β-ZrF4(-111), reaction ZrCl2* + F* + HCl(g) → ZrCl3* + HF(g) at a top Zr atom (originally bonded to 6 F), 1.80 nm² cell
functional: RPBE//r²SCAN+rVV10
remark: not checked against measurements; a state may be metastable
energy change on ligand uptake: 0.62 eV

NiCl2(10-14), reaction Ni* + PMe3(g) → Ni(PMe3)* at a top Ni atom (originally bonded to 5 Cl), 1.44 nm² cell
functional: ωB97M-V//r²SCAN+rVV10
remark: not checked against measurements
energy change on ligand uptake: -1.53 eV